Computed values

crystal; system; method; remark; island binding energy per atom with respect to well-separated adatoms (> 0 if bound) [eV]; single-atom removal energy, referenced to an isolated adatom on the surface [eV]; energy per atom above the bulk-metal reference [eV]; cohesive energy per atom of the adsorbed cluster, including its bonding to the surface, vs. free atoms (positive = bound) [eV]; E_frag (3 + 2 atoms, fragments adsorbed) [eV]
a 5-atom W cluster on bare cubic TaN(100), distorted; lowest form found, unreacted with the surface; RPBE; "the same calculation in r2SCAN+rVV10 missed its lab check; rests on an intact structure that is metastable against reacting with the surface; a soft, vacancy-free slab, unlike the real crystal"; 1.88; 2.65; 2.05; 5.61; 3.77